Computed values

ZnBe2Te3 (space group Cc) | HSE06 | complexity factor of the holes in HSE06 1.7 | hole mass in HSE06, in the lightest direction 0.40 mₑ | hole mass in HSE06, in the heaviest direction 0.45 mₑ | least vertical distance from the holes' band to the next, near its edge, in HSE06 0.01 eV | assured complexity factor of the holes in HSE06 1.7 | assured density-of-states mass of the holes in HSE06 0.62 mₑ
InSbTe₃ (space group R3m, No. 160) | r²SCAN+rVV10 | bulk modulus 31 GPa